Simulation summary

AlAg3 in C2/c, (001) face, t_film = 9.4 Å by r²SCAN+D3(BJ) -> E_vac − E_F 4.57 eV
HfTiTe4 in P2/m, sheet, 3 layers by rVV10 -> E_vac − E_F 5.00 eV
Cu2PSe4 in I-42m, (101) face, t_film = 4.8 Å by LDA -> E_vac − E_F 5.45 eV
La2Sc2Ge2N in I4/mmm, (100) surface, 4.4 Å film by GGA-PBEsol -> E_vac − E_F 2.61 eV